DFT results

crystal  symmetry  functional  electron effective mass [m0]
BaLa4Ti4O15  No. 158  DFT (r2SCAN)  3.50
BaAgInTe3  No. 11  r²SCAN+rVV10  0.20